First-principles data

low-density non-crystalline InGaZnO₄ (mass density 4.75 g/cm³), In atom (bonded to 5 O at 2.03 to 2.30 Å), sample 8, generated by quenching, no defect introduced
functional: DFT (r2SCAN)
remark: such values missed their lab check, which had only other elements; a learned potential made the glass
¹¹⁵In quadrupolar coupling constant C_Q: -179 MHz
electric field gradient asymmetry parameter: 0.75